Calculated properties

1. cyclo[C(CH$_{2}$CH$_{3}$)CCHCHCH]* + * → cyclo[C(CHCH$_{3}$)CCHCHCH]* + H* over Ru(10-15): RPBE//rev-vdW-DF2 activation barrier from the adsorbed reactant 0.52 eV
2. Al(CH$_{3}$)I$_{2}$* → AlI$_{2}$* + CH$_{3}$* on Mo(111): rev-vdW-DF2 (remark: this method missed its lab check) activation barrier from the adsorbed reactant 0.52 eV, energy of the transition state relative to the gas-phase reactant -3.52 eV